DFT results

MoPAs (space group C2/m)
functional: LDA
theoretical band gap: 0.00 eV

PtSnMoS6 (space group P312), sheet, 3 layers
functional: HSE06
theoretical band gap: 0.31 eV

(11$\bar{2}$0) YNbN$_{2}$ surface (space group P6$_{3}$/mmc, no. 194), thickness t = 7.9 Å
functional: r2SCAN
theoretical band gap: 0.00 eV

CrPt4 (space group I4/m)
functional: PBEsol+DMFT
theoretical band gap: 0.00 eV